Task: estimate the r2SCAN meta-GGA result for the (331) facet of antifluorite Be2C (top layer Be, then C).
Answer: tensile surface stress τ averaged over in-plane directions 2.0 N/m

Q: What does r2SCAN meta-GGA give for the (100) facet of tetragonal Eu3Ag2 (space group P4/mbm) (top layer a half-occupied layer of Eu, then Ag)?
A: The tensile surface stress τ averaged over in-plane directions is 0.4 N/m.

Task: estimate the r2SCAN meta-GGA result for the (10-11) facet of hexagonal SrCuP (space group P6_3/mmc) (top layer a half-occupied layer of Sr, then Cu).
Answer: tensile surface stress τ averaged over in-plane directions 0.1 N/m

Q: What does r2SCAN meta-GGA give for the (010) surface of Cs4Zn3F10 (space group Cmce) (ending in CsF over Zn)?
A: The tensile surface stress τ averaged over in-plane directions is 0.2 N/m.

Q: What does r2SCAN meta-GGA give for the (130) surface of Sc4BiS2 (space group Cmcm) (ending in Bi over Sc)?
A: The tensile surface stress τ averaged over in-plane directions is 1.6 N/m.

Q: What does r2SCAN meta-GGA give for the (111) surface of Fe2VSn (space group Fm-3m) (ending in half a plane of Sn over Fe)?
A: The tensile surface stress τ averaged over in-plane directions is 2.2 N/m.

Task: estimate the r2SCAN+U result for the (100) surface of CuMnO2 (space group C2/m) (ending in O over CuMn).
Answer: tensile surface stress τ averaged over in-plane directions 0.4 N/m

Q: What does r2SCAN+rVV10 give for the (01-12) facet of rhombohedral TlTmTe2 (space group R-3m) (top layer Te, then TlTm) (remark: 4f levels left out)?
A: The tensile surface stress τ averaged over in-plane directions is 0.3 N/m.

Q: What does r2SCAN meta-GGA give for the (10-10) facet of hexagonal Ti3Fe2Ga3 (space group P-62m) (top layer a half-occupied layer of TiGa, then Ga)?
A: The tensile surface stress τ averaged over in-plane directions is 1.4 N/m.

Q: What does r2SCAN+rVV10 give for the (11-2) facet of monoclinic Sb2Se3 (space group P2_1/c) (top layer Se, then Se (out of SbSe), a half-occupied layer of Se, Sb (out of SbSe) and Sb)?
A: The tensile surface stress τ averaged over in-plane directions is -0.2 N/m.

Task: estimate the r2SCAN+rVV10 result for the (100) facet of monoclinic PbSe3 (space group P2_1/m) (top layer Se, then Se and Pb).
Answer: tensile surface stress τ averaged over in-plane directions -0.2 N/m

Q: What does r2SCAN meta-GGA give for the (013) surface of BaAu2P4 (space group Fddd) (ending in P over P and BaAu2)?
A: The tensile surface stress τ averaged over in-plane directions is 0.4 N/m.